Computed values

1. PbS$_2$SeSn$_2$ (space group Cmc2$_1$, No. 36): GGA-PBEsol minimum optical phonon frequency ω$_{min}$ at the Γ point (imaginary modes negative) 39.65 cm-1
2. Al$_3$RuTa$_2$ (space group P6$_3$/mmc, No. 194): SevenNet-0 (machine-learned potential) minimum optical phonon frequency ω$_{min}$ at the Γ point (imaginary modes negative) -28.81 cm-1
3. PtV$_3$Zr$_2$ (space group P6$_3$/mmc, No. 194): GGA-PBEsol minimum optical phonon frequency ω$_{min}$ at the Γ point (imaginary modes negative) 88.68 cm-1
4. CoFe$_2$Mn$_3$ (space group Cmm2, No. 35): r²SCAN (remark: doubtful: it relaxed to a cell whose proportions differ from the given one's by over 8%) minimum optical phonon frequency ω$_{min}$ at the Γ point (imaginary modes negative) -29.57 cm-1
5. Al$_3$CoSn$_2$Y$_3$ (space group P$\bar{6}$2m, No. 189): MACE-MPA-0 (machine-learned potential) minimum optical phonon frequency ω$_{min}$ at the Γ point (imaginary modes negative) 93.52 cm-1
6. Co$_2$Ni$_3$Pt$_4$ (space group C2/m, No. 12): EAM (force field) minimum optical phonon frequency ω$_{min}$ at the Γ point (imaginary modes negative) 61.88 cm-1
7. Br$_6$CdCsSc (space group P312, No. 149): PET-MAD-S 1.6 (machine-learned potential) minimum optical phonon frequency ω$_{min}$ at the Γ point (imaginary modes negative) 32.76 cm-1
8. Al$_4$NiSc$_2$Si$_2$ (space group I4/mmm, No. 139): SevenNet-0 (machine-learned potential) minimum optical phonon frequency ω$_{min}$ at the Γ point (imaginary modes negative) 93.43 cm-1
9. Ag$_4$AlCu$_3$ (space group R3m, No. 160): EAM (force field) minimum optical phonon frequency ω$_{min}$ at the Γ point (imaginary modes negative) 31.56 cm-1
10. WPt5Zn4 (space group P4/mmm): PET-OMat-S (machine-learned potential) minimum optical phonon frequency ω$_{min}$ at the Γ point (imaginary modes negative) 34.48 cm-1
11. K2PbSnAs2 (space group P3m1): BLYP minimum optical phonon frequency ω$_{min}$ at the Γ point (imaginary modes negative) 25.68 cm-1
12. AgRh$_2$Y$_3$ (space group P4/mmm, No. 123): GGA-PBEsol minimum optical phonon frequency ω$_{min}$ at the Γ point (imaginary modes negative) 59.58 cm-1
13. Nb6Mn7 (space group R-3m): GGA-PBEsol minimum optical phonon frequency ω$_{min}$ at the Γ point (imaginary modes negative) 83.23 cm-1
14. Au$_4$Ga$_2$Y$_3$ (space group C2/m, No. 12): GGA-PBEsol minimum optical phonon frequency ω$_{min}$ at the Γ point (imaginary modes negative) 40.14 cm-1
15. Ni$_3$RhSe$_8$ (space group P$\bar{3}$m1, No. 164): rVV10 minimum optical phonon frequency ω$_{min}$ at the Γ point (imaginary modes negative) 98.00 cm-1
16. MoN$_4$W$_3$ (space group Pmn2$_1$, No. 31): PET-OMat-S (machine-learned potential) minimum optical phonon frequency ω$_{min}$ at the Γ point (imaginary modes negative) 80.81 cm-1
17. Al$_3$AuRu$_2$ (space group P4/mmm, No. 123): SevenNet-0 (machine-learned potential) minimum optical phonon frequency ω$_{min}$ at the Γ point (imaginary modes negative) 42.65 cm-1
18. BiCuMnSe$_3$ (space group P2$_1$/m, No. 11): MACE-MPA-0 (machine-learned potential) (remark: not the ground state) minimum optical phonon frequency ω$_{min}$ at the Γ point (imaginary modes negative) 16.75 cm-1
19. SrCuCo2F8 (space group Cmmm): MACE-MPA-0 (machine-learned potential) minimum optical phonon frequency ω$_{min}$ at the Γ point (imaginary modes negative) 53.29 cm-1
20. I$_2$NbSSe (space group P$\bar{1}$, No. 2): rVV10 minimum optical phonon frequency ω$_{min}$ at the Γ point (imaginary modes negative) 53.92 cm-1
21. Co$_3$Ir$_2$Rh (space group P3m1, No. 156): GGA-PBEsol minimum optical phonon frequency ω$_{min}$ at the Γ point (imaginary modes negative) 74.94 cm-1
22. CuHf$_2$Zn$_6$ (space group P$\bar{3}$m1, No. 164): GGA-PBEsol minimum optical phonon frequency ω$_{min}$ at the Γ point (imaginary modes negative) 73.26 cm-1
23. Ag$_2$BPd$_6$ (space group Fm$\bar{3}$m, No. 225): GGA-PBEsol minimum optical phonon frequency ω$_{min}$ at the Γ point (imaginary modes negative) 69.41 cm-1
24. Cu$_4$PdPt$_5$ (space group P4/mmm, No. 123): MACE-MPA-0 (machine-learned potential) minimum optical phonon frequency ω$_{min}$ at the Γ point (imaginary modes negative) 40.64 cm-1